At the rev-vdW-DF2 level, the reaction Rh(hfac)(CO)2* + H* → Rh(CO)2* + Hhfac* on Rh(111) precovered with 7.6 H per nm² (1.57 nm² cell, Hhfac: hexafluoroacetylacetone (enol), hfac: hexafluoroacetylacetonate) (remark: the barrier may be too low, as DFT didn't follow the whole path; DFT didn't follow the whole path) shows a Rh-O distance in the transition state (breaking bond) of 3.24 Å, a O-H distance in the transition state (forming bond) of 0.99 Å, a magnitude of the transition state's imaginary frequency (rigid slab) of 43 cm-1, a net Bader charge on the adsorbate in the transition state of -0.78 e and a zero-point correction to the forward barrier of 0.11 eV.